Calculated properties

ωB97M-V/SMD//B3LYP-D4 gives the second transition state in the aqueous cleavage of the Si-F bond of Si(OH)3-F by water (2 further explicit waters, in pure water, associative path; at this point: 2 H transfers) a Si-F Wiberg bond order (bond to the leaving group) of 0.48, an intrinsic atomic orbital (IAO) charge on the Si center of 1.92 e and an IAO atomic charge on the departing F atom of -0.66 e.
ωB97M-V/SMD//B3LYP-D4 predicts that the intermediate in the aqueous cleavage of the Si-F bond of Si(SiH3)3-F (a cluster model of silicon after a halogen's etch) by acid hydrolysis with H3O⁺ (4 further explicit waters, etchant at 1 mol/L, associative path; at this point: adduct) has a Si-F Wiberg bond order (bond to the leaving group) of 0.46, an intrinsic atomic orbital (IAO) charge on the Si center of 0.48 e, an IAO atomic charge on the departing F atom of -0.59 e and a Si–O Wiberg index for the newly created bond of 0.17.